face-centered cubic gold (111), 4.7 Å slab by PW91 -> vacuum work function 5.53 eV; vs measured: work function = 5.3 eV (single crystal, (111) face)
Hf2Zr2Se3STe4, sheet by DFT-PBE -> vacuum work function 4.89 eV
CoMoTa2 (110) (Fm-3m), 4.5 Å slab by DFT (LDA) -> vacuum work function 4.31 eV
Co3V (100) (I4/mmm), 6.9 Å slab by rev-vdW-DF2 (remark: doubtful) -> vacuum work function 4.79 eV
CRe2 (10-10) (P63/mmc), 7.4 Å slab by PBEsol+SOC -> vacuum work function 5.12 eV
rhodium monogermanide (RhGe), (100) slab, film thickness ~9 Å by DFT (r2SCAN) -> vacuum work function 4.71 eV
tetragonal Fe2B (I4/mcm), (101) surface, 6.4 Å film by DFT (LDA) -> vacuum work function 4.29 eV; vs measured: Fe2B (I4/mcm): work function = 3.3 eV
iron monosulfide (FeS) (Pnma), (001) surface plane, 5.6 Å slab by optB86b-vdW (remark: doubtful) -> vacuum work function 5.50 eV
In2SSe, In_{Se}⁰ in a sheet, 36 atoms per supercell by DFT-PBE (remark: doubtful) -> vacuum work function 5.27 eV
Al2SeTe, Bi_{Te} in a sheet, 1 in every 9 substituted by DFT-PBE (remark: doubtful) -> vacuum work function 4.83 eV
MoSi4W (010) (Cmmm), 3.9 Å slab by DFT-PBEsol -> vacuum work function 4.48 eV
W2Mo (Fmmm), (010) surface, 11.1 Å film by DFT-PBEsol -> vacuum work function 4.77 eV
eta2-AlCu (100) (C2/m), 10.9 Å slab by revPBE -> vacuum work function 3.98 eV
Ge2SSe, Ge_{S}⁰ in a sheet, 36 atoms per supercell by DFT (LDA) -> vacuum work function 4.64 eV
FeCo2Ni2, (100) film, about 11 Å thick (on the ordered crystal's own axes), with Mn for the outermost Co by DFT-PBEsol -> vacuum work function 4.35 eV
B19 WIr (Pmma), (100) surface, 6.7 Å film by DFT (LDA) -> vacuum work function 4.96 eV
Ge6NbTa2 (001) (C222), 13.6 Å slab by DFT (r2SCAN) -> vacuum work function 4.45 eV
manganese disilicide (MnSi2) (I4/mcm), (101) surface plane, 9.0 Å slab by DFT-PBE (remark: doubtful) -> vacuum work function 4.64 eV
1T'-tantalum(IV) telluride, two-dimensional structure, number of layers: 2 by rev-vdW-DF2 -> vacuum work function 4.97 eV
In2Te3 (R-3m), sheet, 3 layers by r²SCAN+rVV10 -> vacuum work function 5.42 eV
zinc blende tantalum(IV) carbide (110), 5.1 Å slab by DFT-PBE -> vacuum work function 3.83 eV; vs measured: TaC (Fm-3m): work function = 3.8 eV
FeNi4Pd2 (100) (C2/m), 4.2 Å slab by DFT (r2SCAN) -> vacuum work function 4.59 eV
CoFe (100) (Cmmm), 5.6 Å slab by DFT-PBE -> vacuum work function 3.43 eV
S6Sn2V (C2/m), two-dimensional structure, number of layers: 2 by DFT (LDA) -> vacuum work function 6.13 eV